Computed values

crystal, symmetry, theory, remark, result
Ca1 Fe1 O4 Sc1, Pnma, r²SCAN+U, -, density 3.64 g/cm³; energy above competing phases 25 meV/atom
Cu1 Ge1 Mn1 Na1 O4, Pc, DFT (HSE06), -, band gap of the HSE06 run from which G0W0 starts 1.48 eV
W6Co7, R-3m, DFT (r2SCAN), the magnetic order is undecided, magnetic moment 0.5 μB/atom
Ag2 Cd1 Se2 Si1 Te2, C2, r²SCAN+rVV10, -, bulk modulus 45 GPa